Computed values

formula, system, theory, remark, initial-state O 1s binding-energy shift (relative to its element's mean in the defect-free film) [eV], initial-state O 1s binding-energy shift (relative to the same atom without the defect) [eV]
a-InGaZnO4 (cooling rate 270 K/ps), "O atom (bonded to 1 Ga and 2 Zn; to 1 Ga and 3 Zn without the defect; 2.46 Å from the defect) at an O vacancy (charge 0; the missing O was bonded to 1 In and 2 Ga; nearest metals Ga at 1.7 Å, In at 2.0 Å, Ga at 2.1 Å, Ga at 3.0 Å and Zn at 3.3 Å)", DFT-r2SCAN, not checked against measurements; a learned potential made the glass; with the core hole its sign may differ, -0.35, -0.26